First-principles data

IrSF (space group P3m1), holes / r2SCAN + spin-orbit coupling (remark: The undoped crystal's own electrons and holes change the coefficient by 10 μV/K or more up to 10¹⁸ per cm³ at 900 K, and the second set's often at heavier doping and lower temperature too. Those values hang on the gap, and on giving electrons and holes the same relaxation time. r2SCAN usually makes a gap too narrow. HSE06 gives these bands a gap of 1.90 eV) / Seebeck coefficient at 300 K (doping 1e+18 per cm³) 540 μV/K / Seebeck coefficient at 300 K (doping 1e+19 per cm³) 343 μV/K / Seebeck coefficient at 300 K (doping 1e+20 per cm³) 154 μV/K / Seebeck coefficient at 300 K (doping 1e+21 per cm³) 49 μV/K
Sr2PdF6 (space group Cmce), electrons / HSE06 + spin-orbit coupling (remark: The electrons are so heavy that they may hop rather than move in bands, which the calculation assumes) / Seebeck coefficient at 300 K (doping 1e+18 per cm³) -823 μV/K / Seebeck coefficient at 300 K (doping 1e+19 per cm³) -625 μV/K / Seebeck coefficient at 300 K (doping 1e+20 per cm³) -426 μV/K / Seebeck coefficient at 300 K (doping 1e+21 per cm³) -223 μV/K
laurionite-type barium hydroxide iodide, conduction electrons / HSE06 + spin-orbit coupling / Seebeck coefficient at 300 K (doping 1e+18 per cm³) -372 μV/K / Seebeck coefficient at 300 K (doping 1e+19 per cm³) -194 μV/K / Seebeck coefficient at 300 K (doping 1e+20 per cm³) -99 μV/K / Seebeck coefficient at 300 K (doping 1e+21 per cm³) -27 μV/K
ScSbSe3 (space group R3m), holes / HSE06 + spin-orbit coupling / Seebeck coefficient at 300 K (doping 1e+18 per cm³) 426 μV/K / Seebeck coefficient at 300 K (doping 1e+19 per cm³) 233 μV/K / Seebeck coefficient at 300 K (doping 1e+20 per cm³) 88 μV/K / Seebeck coefficient at 300 K (doping 1e+21 per cm³) 21 μV/K
ordered Cd0.8Zn0.2S (space group R3m), conduction electrons / HSE06 + spin-orbit coupling / Seebeck coefficient at 300 K (doping 1e+18 per cm³) -274 μV/K / Seebeck coefficient at 300 K (doping 1e+19 per cm³) -107 μV/K / Seebeck coefficient at 300 K (doping 1e+20 per cm³) -30 μV/K
Ba3Ti3O6(BO3)2 (space group P-62m), conduction electrons / HSE06 + spin-orbit coupling / Seebeck coefficient at 300 K (doping 1e+18 per cm³) -542 μV/K / Seebeck coefficient at 300 K (doping 1e+19 per cm³) -347 μV/K / Seebeck coefficient at 300 K (doping 1e+20 per cm³) -169 μV/K / Seebeck coefficient at 300 K (doping 1e+21 per cm³) -40 μV/K
ordered Ta0.25Nb0.75VO5 (space group Pm), holes / HSE06 + spin-orbit coupling / Seebeck coefficient at 300 K (doping 1e+18 per cm³) 678 μV/K / Seebeck coefficient at 300 K (doping 1e+19 per cm³) 480 μV/K / Seebeck coefficient at 300 K (doping 1e+20 per cm³) 284 μV/K / Seebeck coefficient at 300 K (doping 1e+21 per cm³) 102 μV/K
BaBi2O4 (space group R-3m), conduction electrons / r2SCAN + spin-orbit coupling / Seebeck coefficient at 300 K (doping 1e+18 per cm³) -714 μV/K / Seebeck coefficient at 300 K (doping 1e+19 per cm³) -516 μV/K / Seebeck coefficient at 300 K (doping 1e+20 per cm³) -319 μV/K / Seebeck coefficient at 300 K (doping 1e+21 per cm³) -133 μV/K
Ag2SnTe2Se (space group Cmc21), electrons / r2SCAN + spin-orbit coupling (remark: The undoped crystal's own electrons and holes change the coefficient by 10 μV/K or more up to 10¹⁸ per cm³ at 300 K, up to 10¹⁹ at 600 K and up to 10¹⁹ at 900 K, and the second set's often at heavier doping and lower temperature too. Those values hang on the gap, and on giving electrons and holes the same relaxation time. r2SCAN usually makes a gap too narrow. HSE06 gives these bands a gap of 0.37 eV) / Seebeck coefficient at 300 K (doping 1e+18 per cm³) -145 μV/K / Seebeck coefficient at 300 K (doping 1e+19 per cm³) -60 μV/K / Seebeck coefficient at 300 K (doping 1e+20 per cm³) -65 μV/K
Ba4SrO5 (space group I4/m), electrons / r2SCAN + spin-orbit coupling / Seebeck coefficient at 300 K (doping 1e+18 per cm³) -520 μV/K / Seebeck coefficient at 300 K (doping 1e+19 per cm³) -323 μV/K / Seebeck coefficient at 300 K (doping 1e+20 per cm³) -143 μV/K / Seebeck coefficient at 300 K (doping 1e+21 per cm³) -35 μV/K
La2BiInO7 (space group Imma), conduction electrons / r2SCAN + spin-orbit coupling / Seebeck coefficient at 300 K (doping 1e+18 per cm³) -389 μV/K / Seebeck coefficient at 300 K (doping 1e+19 per cm³) -200 μV/K / Seebeck coefficient at 300 K (doping 1e+20 per cm³) -64 μV/K
BaB6 (space group Pm-3m), electrons / r2SCAN + spin-orbit coupling (remark: The undoped crystal's own electrons and holes change the coefficient by 10 μV/K or more up to 10¹⁹ per cm³ at 300 K, up to 10²⁰ at 600 K and up to 10²⁰ at 900 K, and the second set's often at heavier doping and lower temperature too. Those values hang on the gap, and on giving electrons and holes the same relaxation time. r2SCAN usually makes a gap too narrow. HSE06 gives these bands a gap of 0.40 eV) / Seebeck coefficient at 300 K (doping 1e+18 per cm³) -5 μV/K / Seebeck coefficient at 300 K (doping 1e+19 per cm³) -85 μV/K / Seebeck coefficient at 300 K (doping 1e+20 per cm³) -76 μV/K
Sr2NI (space group R-3m), electrons / r2SCAN + spin-orbit coupling / Seebeck coefficient at 300 K (doping 1e+18 per cm³) -521 μV/K / Seebeck coefficient at 300 K (doping 1e+19 per cm³) -325 μV/K / Seebeck coefficient at 300 K (doping 1e+20 per cm³) -145 μV/K / Seebeck coefficient at 300 K (doping 1e+21 per cm³) -42 μV/K
CaBi2O6 (space group P42/mnm), conduction electrons / HSE06 + spin-orbit coupling / Seebeck coefficient at 300 K (doping 1e+18 per cm³) -328 μV/K / Seebeck coefficient at 300 K (doping 1e+19 per cm³) -147 μV/K / Seebeck coefficient at 300 K (doping 1e+20 per cm³) -41 μV/K
thorium titanate (space group C2/c), conduction electrons / r2SCAN + spin-orbit coupling (remark: The electrons are so heavy that they may hop rather than move in bands, which the calculation assumes) / Seebeck coefficient at 300 K (doping 1e+18 per cm³) -744 μV/K / Seebeck coefficient at 300 K (doping 1e+19 per cm³) -546 μV/K / Seebeck coefficient at 300 K (doping 1e+20 per cm³) -349 μV/K / Seebeck coefficient at 300 K (doping 1e+21 per cm³) -163 μV/K
HfNBr (space group Pmmn), holes / HSE06 + spin-orbit coupling / Seebeck coefficient at 300 K (doping 1e+18 per cm³) 507 μV/K / Seebeck coefficient at 300 K (doping 1e+19 per cm³) 309 μV/K / Seebeck coefficient at 300 K (doping 1e+20 per cm³) 117 μV/K / Seebeck coefficient at 300 K (doping 1e+21 per cm³) 15 μV/K
In2TiO5 (space group Cmcm), holes / r2SCAN + spin-orbit coupling / Seebeck coefficient at 300 K (doping 1e+18 per cm³) 664 μV/K / Seebeck coefficient at 300 K (doping 1e+19 per cm³) 466 μV/K / Seebeck coefficient at 300 K (doping 1e+20 per cm³) 271 μV/K / Seebeck coefficient at 300 K (doping 1e+21 per cm³) 106 μV/K
ordered Ga0.2Al0.8P (space group Imm2), holes / HSE06 + spin-orbit coupling / Seebeck coefficient at 300 K (doping 1e+18 per cm³) 572 μV/K / Seebeck coefficient at 300 K (doping 1e+19 per cm³) 375 μV/K / Seebeck coefficient at 300 K (doping 1e+20 per cm³) 191 μV/K / Seebeck coefficient at 300 K (doping 1e+21 per cm³) 55 μV/K
Li2Nb4O11 (space group C2/c), electrons / HSE06 + spin-orbit coupling / Seebeck coefficient at 300 K (doping 1e+18 per cm³) -632 μV/K / Seebeck coefficient at 300 K (doping 1e+19 per cm³) -434 μV/K / Seebeck coefficient at 300 K (doping 1e+20 per cm³) -241 μV/K / Seebeck coefficient at 300 K (doping 1e+21 per cm³) -67 μV/K
ScZn3P3 (space group P63/mmc), holes / r2SCAN + spin-orbit coupling (remark: The undoped crystal's own electrons and holes change the coefficient by 10 μV/K or more up to 10¹⁹ per cm³ at 600 K and up to 10²⁰ at 900 K, and the second set's often at heavier doping and lower temperature too. Those values hang on the gap, and on giving electrons and holes the same relaxation time. r2SCAN usually makes a gap too narrow. HSE06 gives these bands a gap of 0.74 eV) / Seebeck coefficient at 300 K (doping 1e+18 per cm³) 423 μV/K / Seebeck coefficient at 300 K (doping 1e+19 per cm³) 241 μV/K / Seebeck coefficient at 300 K (doping 1e+20 per cm³) 75 μV/K / Seebeck coefficient at 300 K (doping 1e+21 per cm³) 36 μV/K
Y3TaO7 (space group Cmcm), holes / HSE06 + spin-orbit coupling / Seebeck coefficient at 300 K (doping 1e+18 per cm³) 574 μV/K / Seebeck coefficient at 300 K (doping 1e+19 per cm³) 377 μV/K / Seebeck coefficient at 300 K (doping 1e+20 per cm³) 189 μV/K / Seebeck coefficient at 300 K (doping 1e+21 per cm³) 66 μV/K
BT4 (space group Pmmn), conduction electrons / r2SCAN + spin-orbit coupling / Seebeck coefficient at 300 K (doping 1e+18 per cm³) -624 μV/K / Seebeck coefficient at 300 K (doping 1e+19 per cm³) -426 μV/K / Seebeck coefficient at 300 K (doping 1e+20 per cm³) -234 μV/K / Seebeck coefficient at 300 K (doping 1e+21 per cm³) -77 μV/K
strontium metatantalate (space group Pnma), holes / r2SCAN + spin-orbit coupling (remark: The holes are so heavy that they may hop rather than move in bands, which the calculation assumes) / Seebeck coefficient at 300 K (doping 1e+18 per cm³) 774 μV/K / Seebeck coefficient at 300 K (doping 1e+19 per cm³) 575 μV/K / Seebeck coefficient at 300 K (doping 1e+20 per cm³) 378 μV/K / Seebeck coefficient at 300 K (doping 1e+21 per cm³) 186 μV/K
ordered ZnTe0.5Se0.5 (space group R3m), holes / r2SCAN + spin-orbit coupling (remark: The undoped crystal's own electrons and holes change the coefficient by 10 μV/K or more up to 10¹⁸ per cm³ at 900 K, and the second set's often at heavier doping and lower temperature too. Those values hang on the gap, and on giving electrons and holes the same relaxation time. r2SCAN usually makes a gap too narrow. HSE06 gives these bands a gap of 1.26 eV) / Seebeck coefficient at 300 K (doping 1e+18 per cm³) 374 μV/K / Seebeck coefficient at 300 K (doping 1e+19 per cm³) 190 μV/K / Seebeck coefficient at 300 K (doping 1e+20 per cm³) 71 μV/K / Seebeck coefficient at 300 K (doping 1e+21 per cm³) 25 μV/K